First-principles data

Within r2SCAN on HSE06 geometries, a vacancy of Zn in wurtzite ZnO (P63mc) (charge -1, spin 1/2, about Cs symmetry, nucleus: Zn with 4 O at 1.92 to 2.01 Å, 2.01 Å from the atom with the most spin) is found to have a quadrupole coupling eQVzz/h of ⁶⁷Zn of 10.6 MHz and a net spin on the atom (in its Voronoi cell) of 0.014 electrons.
P<sub>O</sub> in InGaZnO<sub>4</sub> (IGZO) (P2/m) (Ga and Zn ordered in rows, charge 0, spin 1/2, on the O site with 2 Ga and 2 Zn at a mean 2.03 Å, about Cs symmetry, nucleus: Zn with 4 O at 1.92 to 2.04 Å and 1 P at 2.42 Å, 2.42 Å from the atom with the most spin) was studied in r2SCAN on HSE06 geometries (remark: this charge is never the stable one), where its quadrupole coupling eQVzz/h of ⁶⁷Zn equals -8.43 MHz and its net spin on the atom (in its Voronoi cell) equals 0.083 electrons.
Within DD-PBE0 on HSE06 geometries, Zn<sub>i</sub> in Si (silicon) (charge +1, spin 1/2, about Td symmetry, nucleus: Zn with 10 Si at 2.47 to 2.77 Å, part of the defect and with the most spin) (remark: probably depends on the cell's size) is found to have a quadrupole coupling eQVzz/h of ⁶⁷Zn of 0.00 MHz and a net spin on the atom (in its Voronoi cell) of 0.178 electrons.